Computed values

KCu3O2 (space group R-3m), at 2.5 GPa
functional: r2SCAN+D3(BJ)
hole effective mass (harmonic mean over directions): 2.857 m_0